Simulation summary

According to TM, the neutral Ga(Si) defect (site 3 of 3) in Sr2Pt3GaSi4 (space group P-4m2, no. 115) (30-atom cell) has a DOS within ~0.4 eV of EF of 0.374 states/eV per atom.

At the TASK level, Mg15PTe16 (space group R3m) shows a maximum local spin moment of 0.335 μ_B.